Calculated properties

amorphous SiO2 with 4.1 OH per nm², reaction O-H* + Ru(chd)(CO)3 → O-Ru(CO)3(chd·H)* (Ru(chd)(CO)3 = tricarbonyl(1,3-cyclohexadiene)ruthenium) at a full inhibitor layer of acetic acid (bound by AcOH + OH* → C2H3O2* + H2O; 3.4 per nm²), 1.45 nm² cell, gas at 10 Pa
functional: transition-state theory on rev-vdW-DF2//r²SCAN+rVV10
remark: not checked against measurements; one patch of a glass that a learned potential made; the product can fall back, so it assumes a further step that takes 1 s; the slab has a lower form; with estimated vibrations
log10 of the net turnover frequency in s⁻¹ at 150 °C, neglecting competing reactions: -33.6
log10 of the net turnover frequency in s⁻¹ at 250 °C, neglecting competing reactions: -30.2
log10 of the net turnover frequency in s⁻¹ at 350 °C, neglecting competing reactions: -27.8

glassy InGaZnO4, O atom (bonded to 2 Ga and 1 Zn; 3.48 Å from the defect) at an O vacancy holding one H (charge -1; as H on metal; the missing O was bonded to 1 Ga and 2 Zn; nearest metals Ga at 1.8 Å, Zn at 2.1 Å, In at 2.5 Å, Zn at 3.0 Å and Zn at 3.4 Å)
functional: LAK on r²SCAN geometries
remark: such values missed their lab check; a learned potential made the glass; metals trap two of the electrons, and in HSE06 such forms are almost never as stable as charge +1; includes a lasting rearrangement of the glass
¹⁷O quadrupole coupling C_Q (eQV_zz/h): 4.71 MHz